Computed values

IrNiO4 (space group I41md)
functional: SevenNet-l3i5 (machine-learned potential)
C44: 62.41 GPa
ν (Hill average): 0.360
v$_L$ (polycrystal): 4.710 km/s
transverse sound velocity v$_t$ of the polycrystalline aggregate: 2.202 km/s
Debye temperature from elastic wave velocities: 333.7 K

AgCo$_2$Ir (space group No. 166)
functional: PET-OMat-S (machine-learned potential)
C44: 43.24 GPa
ν (Hill average): 0.313
v$_L$ (polycrystal): 4.599 km/s
transverse sound velocity v$_t$ of the polycrystalline aggregate: 2.400 km/s
Debye temperature from elastic wave velocities: 334.3 K

Br$_6$KNaSr$_2$ (space group No. 146)
functional: PET-OMAD-S (machine-learned potential)
C44: 7.66 GPa
ν (Hill average): 0.351
v$_L$ (polycrystal): 2.789 km/s
transverse sound velocity v$_t$ of the polycrystalline aggregate: 1.335 km/s
Debye temperature from elastic wave velocities: 136.0 K

C$_3$GaV$_4$ (space group No. 194)
functional: SevenNet-l3i5 (machine-learned potential)
C44: 79.59 GPa
ν (Hill average): 0.344

Ga$_2$Se$_4$Te (space group No. 87)
functional: DFT-HSE06
C44: 14.58 GPa
ν (Hill average): 0.060
v$_L$ (polycrystal): 2.772 km/s
transverse sound velocity v$_t$ of the polycrystalline aggregate: 1.897 km/s
Debye temperature from elastic wave velocities: 204.8 K

SiTaZr (space group No. 139)
functional: PET-OMat-S (machine-learned potential)
C44: 80.86 GPa
ν (Hill average): 0.304

RuIr2Co (space group P4/mmm)
functional: MACE-MPA-0 (machine-learned potential)
C44: 227.9 GPa
ν (Hill average): 0.242
v$_L$ (polycrystal): 5.954 km/s
transverse sound velocity v$_t$ of the polycrystalline aggregate: 3.474 km/s
Debye temperature from elastic wave velocities: 480.5 K

Fe$_5$MnNi$_4$ (space group No. 99)
functional: SevenNet-l3i5 (machine-learned potential)
C44: 122.2 GPa
ν (Hill average): 0.326
v$_L$ (polycrystal): 5.832 km/s
transverse sound velocity v$_t$ of the polycrystalline aggregate: 2.961 km/s
Debye temperature from elastic wave velocities: 436.9 K

Mo$_4$Nb$_3$W (space group No. 123)
functional: PET-OMat-S (machine-learned potential)
C44: 58.80 GPa
ν (Hill average): 0.347

B$_2$BaGeO$_6$ (space group No. 148)
functional: MACE-MPA-0 (machine-learned potential)
C44: 34.21 GPa
ν (Hill average): 0.296

CuCd2GaS4 (space group I-42m)
functional: PET-OMat-S (machine-learned potential)
C44: 32.40 GPa
highest zone-center phonon frequency of the computed cell: 308.3 cm-1
ν (Hill average): 0.328
v$_L$ (polycrystal): 4.570 km/s
transverse sound velocity v$_t$ of the polycrystalline aggregate: 2.310 km/s
Debye temperature from elastic wave velocities: 273.4 K

chalcopyrite GeP$_2$Zn (space group No. 122)
functional: DFT (LDA)
C44: 71.06 GPa
ν (Hill average): 0.241
v$_L$ (polycrystal): 6.131 km/s
transverse sound velocity v$_t$ of the polycrystalline aggregate: 3.580 km/s
Debye temperature from elastic wave velocities: 441.6 K
measured: Debye temperature 428 K (tetragonal, single crystal)

AgCu$_5$Pt$_4$ (space group No. 123)
functional: EAM (force field)
C44: 75.43 GPa
ν (Hill average): 0.363
v$_L$ (polycrystal): 3.911 km/s
transverse sound velocity v$_t$ of the polycrystalline aggregate: 1.816 km/s
Debye temperature from elastic wave velocities: 257.9 K

AuPd$_3$Sn$_6$ (space group No. 166)
functional: PET-OMAD-S (machine-learned potential)
C44: 27.45 GPa
ν (Hill average): 0.380
v$_L$ (polycrystal): 3.582 km/s
transverse sound velocity v$_t$ of the polycrystalline aggregate: 1.574 km/s
Debye temperature from elastic wave velocities: 189.6 K

Co$_6$Pd (space group No. 139)
functional: PET-OMat-S (machine-learned potential)
C44: 130.6 GPa
ν (Hill average): 0.255
v$_L$ (polycrystal): 5.397 km/s
transverse sound velocity v$_t$ of the polycrystalline aggregate: 3.093 km/s
Debye temperature from elastic wave velocities: 452.5 K

GaGe$_2$Sb (space group No. 122)
functional: PET-OMat-S (machine-learned potential)
C44: 35.80 GPa
ν (Hill average): 0.244
Vickers hardness H$_V$ from an empirical formula: 4.209 GPa
v$_L$ (polycrystal): 4.007 km/s
transverse sound velocity v$_t$ of the polycrystalline aggregate: 2.330 km/s
Debye temperature from elastic wave velocities: 255.8 K